Calculated properties

AlH₃O₃ (space group P1̄, no. 2) was studied in r2SCAN+D4, where its mass per unit volume equals 2.54 g/cc and its ΔE vs. competing phases equals 19 meV/atom. When AlH3O3 (P-1) is measured, the density is 2.42 g/cm³ (nordstrandite).
BaHNbO₂ (space group P4/mmm, no. 123) was studied in r2SCAN+rVV10, where its cohesive energy (E_coh) equals 5.55 eV atom⁻¹.
lithium lead indium selenide (LiPb₂InSe₄) (space group C2/m, no. 12) was studied in derived from perturbation theory for the dielectric response (r2SCAN), where its largest principal refractive index equals 3.53 and its average In BEC equals 4.75 e.
Within r2SCAN, averaged at 300 K, AsBa₂F₂Mn₂Sb (space group P4mm, no. 99) is found to have a mean hole effective mass mh* of 0.56 mₑ.